With r2SCAN, we obtain for a (311) slab of antifluorite dimagnesium germanide [Fm-3m] (film 17.3 angstroms in thickness) a surface energy γ of 1.30 J m⁻².
Calculations on a (11-20) slab of α-germanium(II) telluride [R3m] (film 16.9 angstroms in thickness) with RPBE (remark: doubtful: it includes the strain energy of another functional's geometry) yield a surface energy γ of 0.11 J m⁻².
With WC, we obtain for a (010) slab of Sn2Sb2Se5 [Cm] (film 5.9 angstroms in thickness) a surface energy γ of 0.18 J m⁻².
With MACE-MPA-0 (machine-learned potential), we obtain for the (110) surface of B2 AlRu [Pm-3m] (8.5 Å film) a surface energy γ of 2.28 J m⁻².
With PBEsol, we obtain for a (100) slab of TiNiGe2 [Pmn21] (film 5.8 angstroms in thickness) a surface energy γ of 1.33 J m⁻².
With PBE, we obtain for a (11-20) slab of Hg2ZnS2Se [P3m1] (film 10.4 angstroms in thickness) a surface energy γ of 0.12 J m⁻².
Calculations on a (100) slab of HfZrTi2O8 [Imm2] (film 10.1 angstroms in thickness) with SCAN (remark: doubtful: it includes the strain energy of another functional's geometry) yield a surface energy γ of 1.11 J m⁻².
With r2SCAN, we obtain for a (11-20) slab of CoCu [P-6m2] (film 8.7 angstroms in thickness) (remark: doubtful: it includes the strain energy of another functional's geometry) a surface energy γ of 2.17 J m⁻².
Calculations on a (001) slab of B1 cadmium monosulfide (film 5.4 angstroms in thickness) with PBEsol yield a surface energy γ of 0.34 J m⁻².
Calculations on a (001) slab of Au3In [Pmmn] (film 10.2 angstroms in thickness) with WC (remark: doubtful: it includes the strain energy of another functional's geometry) yield a surface energy γ of 0.70 J m⁻².
With SCAN, we obtain for a (001) slab of Ta2Mo [Fmmm] (film 20.4 angstroms in thickness) (remark: doubtful: it includes the strain energy of another functional's geometry) a surface energy γ of 2.58 J m⁻².
Calculations on a (010) slab of tungsten diphosphide [Cmc21] (film 5.6 angstroms in thickness) with PBEsol yield a surface energy γ of 1.66 J m⁻².
Experiment gives Ag (Fm-3m) a mean surface energy of 1.1 J/m² (at the melting point). Calculations on a (11-20) slab of hcp metallic silver [P63/mmc] (film 5.7 angstroms in thickness) with BLYP (remark: doubtful: it includes the strain energy of another functional's geometry) yield a surface energy γ of 0.42 J m⁻².
Calculations on a (110) slab of rock-salt zinc monoxide [Fm-3m] (film 10.7 angstroms in thickness) with MACE-MPA-0 (machine-learned potential) yield a surface energy γ of 1.39 J m⁻².
Calculations on a (110) slab of HfTaC2 [P4/mmm] (film 9.1 angstroms in thickness) with PET-MAD-S 1.6 (machine-learned potential) yield a surface energy γ of 1.62 J m⁻².
Calculations on the (11-20) surface of NiAgAl2 [R-3m] (7.0 Å film) with PBEsol yield a surface energy γ of 1.45 J m⁻².
Calculations on the (010) surface of K2PtS2 [Immm] (13.7 Å film) with PBE (remark: doubtful: it includes the strain energy of another functional's geometry) yield a surface energy γ of 0.49 J m⁻².
Calculations on the (010) surface of NbMo2 [Fmmm] (11.3 Å film) with PBEsol yield a surface energy γ of 2.87 J m⁻².
With PBE, we obtain for a (11-20) slab of Cd2Zn3Se2Te3 [R3m] (film 8.7 angstroms in thickness) a surface energy γ of 0.18 J m⁻².
Calculations on a (110) slab of TiGeSi [F222] (film 6.3 angstroms in thickness) with LDA (remark: doubtful: it includes the strain energy of another functional's geometry) yield a surface energy γ of 1.85 J m⁻².
Calculations on a (11-20) slab of BaAlSi [P-6m2] (film 10.7 angstroms in thickness) with r2SCAN yield a surface energy γ of 0.87 J m⁻².
Calculations on a (11-20) slab of ordered Mg0.5Zn0.5O [R3m] (film 4.9 angstroms in thickness) with SevenNet-l3i5 (machine-learned potential) yield a surface energy γ of 1.11 J m⁻².
With PBE, we obtain for a (0001) slab of KMo3S3 [P63/m] (film 10.9 angstroms in thickness) (remark: doubtful: it includes the strain energy of another functional's geometry) a surface energy γ of 1.02 J m⁻².
Calculations on the (111) surface of YPb3 [Pm-3m] (17.0 Å film) with LDA (remark: doubtful: it includes the strain energy of another functional's geometry) yield a surface energy γ of 0.62 J m⁻².
With AM05, we obtain for a (010) slab of HfWCo2Si2 [Pmc21] (film 7.1 angstroms in thickness) (remark: doubtful: it includes the strain energy of another functional's geometry) a surface energy γ of 3.22 J m⁻².
Calculations on the (110) surface of Ti2MoAl [Fm-3m] (6.7 Å film) with LDA (remark: doubtful: it includes the strain energy of another functional's geometry) yield a surface energy γ of 2.44 J m⁻².
Calculations on the (010) surface of GaAlP2 [Pmc21] (6.7 Å film) with PBE yield a surface energy γ of 0.61 J m⁻².
Calculations on a (010) slab of Nb2CN [Pmmn] (film 6.6 angstroms in thickness) with PBEsol yield a surface energy γ of 1.63 J m⁻².
In the lab, Cu (Fm-3m) shows a mean surface energy of 1.725 J/m² (crystal-vapour). With revPBE, we obtain for a (110) slab of fcc copper (film 3.8 angstroms in thickness) a surface energy γ of 1.77 J m⁻².
With PET-OMat-S (machine-learned potential), we obtain for a (010) slab of iron diarsenide [Pnnm] (film 9.0 angstroms in thickness) a surface energy γ of 1.13 J m⁻².
With PBE, we obtain for the (010) surface of SnGeSb2Te5 [Cm] (12.4 Å film) a surface energy γ of 0.12 J m⁻².
Calculations on the (100) surface of HfTi3 [Imm2] (9.0 Å film) with PBEsol yield a surface energy γ of 2.01 J m⁻².